DFT (PBEsol) predicts that the band of the C-H stretch of CH3 bonded to N (3 modes per cell) at the reacting site after the step C-H* + Hf(NMe2)4 → C-Hf(NMe2)3* + HNMe2 on diamond(111), with one H on each top C atom (0.9 nm² cell) (remark: the product may have lower forms) has a harmonic vibrational frequency (intensity-weighted average) of 3036 1/cm.